Simulation summary

[DD-r2SCANH with spin-orbit coupling] tetragonal BaAg2SiS4 (space group I-42m, #121): smallest vertical gap relative to the band gap Eg, both from DD-r2SCANH = 0.50 eV
[DD-r2SCANH with spin-orbit coupling] RbGaH3 (space group P-1): smallest vertical gap relative to the band gap Eg, both from DD-r2SCANH = 0.11 eV
[DD-r2SCANH with spin-orbit coupling] tetragonal Tl4TiO4 (space group P42/n, #86): smallest vertical gap relative to the band gap Eg, both from DD-r2SCANH = 0.00 eV
[DD-r2SCANH with spin-orbit coupling] orthorhombic LiAgF4 (space group Cmc21, #36): smallest vertical gap relative to the band gap Eg, both from DD-r2SCANH = 0.18 eV
[DD-r2SCANH] rhombohedral HoCuO2 (space group R-3m, #166) (remark: 4f levels left out): smallest vertical gap relative to the band gap Eg, both from DD-r2SCANH = 0.09 eV
[DD-r2SCANH with spin-orbit coupling] Cs2Rb2PdTe2Cl2 (space group Cmmm): smallest vertical gap relative to the band gap Eg, both from DD-r2SCANH = 0.96 eV
[DD-r2SCANH with spin-orbit coupling] monoclinic K2ZnZrSeS3 (space group Cm, #8): smallest vertical gap relative to the band gap Eg, both from DD-r2SCANH = 0.00 eV
[DD-r2SCANH with spin-orbit coupling] monoclinic Li2Sr3Al2ON4 (space group P21/c, #14): smallest vertical gap relative to the band gap Eg, both from DD-r2SCANH = 0.04 eV
[DD-r2SCANH with spin-orbit coupling] monoclinic Tl4TiS4 (space group P21/c, #14): smallest vertical gap relative to the band gap Eg, both from DD-r2SCANH = 0.03 eV
[DD-r2SCANH with spin-orbit coupling] monoclinic Mg2TaN3 (space group P21/c, #14): smallest vertical gap relative to the band gap Eg, both from DD-r2SCANH = 0.00 eV
[DD-r2SCANH with spin-orbit coupling] monoclinic Pb3CdS4 (space group C2/m, #12): smallest vertical gap relative to the band gap Eg, both from DD-r2SCANH = 0.25 eV
[DD-r2SCANH with spin-orbit coupling] Al2TeO6 (space group P42/mnm): smallest vertical gap relative to the band gap Eg, both from DD-r2SCANH = 0.00 eV
[DD-r2SCANH] cubic Er2Sn2O7 (space group Fd-3m, #227) (remark: 4f levels left out): smallest vertical gap relative to the band gap Eg, both from DD-r2SCANH = 0.00 eV
[DD-r2SCANH with spin-orbit coupling] monoclinic GaP6N11 (space group Cm, #8): smallest vertical gap relative to the band gap Eg, both from DD-r2SCANH = 0.00 eV
[DD-r2SCANH] trigonal SiCH2 (space group P3m1, #156): smallest vertical gap relative to the band gap Eg, both from DD-r2SCANH = 1.19 eV
[DD-r2SCANH with spin-orbit coupling] RbKSi2 (space group I41/acd): smallest vertical gap relative to the band gap Eg, both from DD-r2SCANH = 0.19 eV